DFT results

SCAN predicts that rhombohedral PtCoSi4 in R-3m (remark: doubtful: it includes the strain energy of another functional's geometry) has an energy of formation of -0.51 eV per atom.

DFT-r2SCAN predicts that orthorhombic Mg6AgSb in Amm2 has an energy of formation of -0.09 eV per atom.

MS2 gives tetragonal hafnium germanate (HfGeO4) in I-4m2 an energy of formation of -2.66 eV per atom.

MACE-MPA-0 (machine-learned potential) gives tetragonal NdInOS in P4/nmm an energy of formation of -1.88 eV per atom.

DFT-PBEsol gives orthorhombic Sr2LaNbO6 in Pmm2 an energy of formation of -2.95 eV per atom.

DFT-PBE gives tetragonal MnFe2Pd9 in P4/mmm an energy of formation of -0.15 eV per atom.

DFT (LDA) gives monoclinic ordered Mg0.375Cd0.5Hg0.125Se in Pm an energy of formation of -0.76 eV per atom.

PET-MAD-S 1.6 (machine-learned potential) gives rhombohedral ordered GeS0.5Se0.5 in R-3m an energy of formation of -0.15 eV per atom.

DFT-PBE gives BaCaZr2O6 in Pmm2 (remark: doubtful: it includes the strain energy of another functional's geometry) an energy of formation of -3.22 eV per atom.

DFT-PBE predicts that tetragonal lanthanum scandium oxide (LaScO3) in I4/mcm has an energy of formation of -3.46 eV per atom.

DFT (LDA) gives hexagonal ordered In0.5Ga0.5S0.5Se0.5 in P-6m2 (remark: doubtful: it includes the strain energy of another functional's geometry) an energy of formation of -0.54 eV per atom.

DFT-PBE gives monoclinic ScInSi2O7 in C2 an energy of formation of -2.71 eV per atom.

optB88-vdW predicts that rhombohedral Ni3Cu3Sn2 in R-3m (remark: doubtful: it includes the strain energy of another functional's geometry) has an energy of formation of 0.03 eV per atom.

DFT-PBE predicts that rhombohedral CsAuF2 in R-3m has an energy of formation of -1.35 eV per atom.

DFT-PBE predicts that rhombohedral MgHfSb2 in R-3m (remark: doubtful: it includes the strain energy of another functional's geometry) has an energy of formation of -0.31 eV per atom.

DFT-PBE gives MnFe2Ni9 in P4/mmm (remark: doubtful: it includes the strain energy of another functional's geometry) an energy of formation of -0.09 eV per atom.

MS2 predicts that trigonal Pb2ZnS3 in P3m1 (remark: doubtful: it includes the strain energy of another functional's geometry) has an energy of formation of -0.43 eV per atom.

rSCAN gives corundum-type indium sesquioxide (remark: doubtful: it includes the strain energy of another functional's geometry) an energy of formation of -1.87 eV per atom. In experiments on In2O3 (R-3c), the formation enthalpy is -925.92 kJ/mol (α, 298 K).

DFT (LDA) predicts that TiZr2O6 in P-3m1 (remark: doubtful: it includes the strain energy of another functional's geometry) has an energy of formation of -3.59 eV per atom.

DFT-PBE gives orthorhombic ordered PbGe0.5Si0.5O4 in Pmmm an energy of formation of -1.09 eV per atom.

rSCAN predicts that cubic Laves phase lanthanum dialuminide has an energy of formation of -0.56 eV per atom. Experiment gives LaAl2 (Fd-3m) a formation enthalpy of -150.7 kJ/mol, or -0.5206 eV/atom.

DFT-PBEsol predicts that Mn2PtNi in Pmmm has an energy of formation of -0.05 eV per atom.

SCAN gives trigonal TiSSe in P-3m1 (remark: doubtful: it includes the strain energy of another functional's geometry) an energy of formation of -1.36 eV per atom.

DFT-PBE predicts that tetragonal LaNi2Ge2 in I4/mmm has an energy of formation of -0.65 eV per atom.